Simulation summary

Within HSEsol, the (110) surface of MnCo3Ga4 [P4/mmm] (3.9 Å film) is found to have a calculated bandgap of 0.0 eV.
Within optPBE-vdW, the (10-10) Co2Fe7 surface [P-3m1, #164] (13.7-Å-thick slab) is found to have an electron work function of 4.5 eV.
Within LDA, the (100) surface of Pt8Al [I4/mmm] (16.5 Å film) is found to have a D(E) averaged from about 0.2 eV below to about 0.2 eV above E_F of 1.078 states/eV per atom.
Within HSE12, the (11-20) BiSnCuCo surface [P3m1, #156] (6.1-Å-thick slab) is found to have an electron work function of 4.3 eV.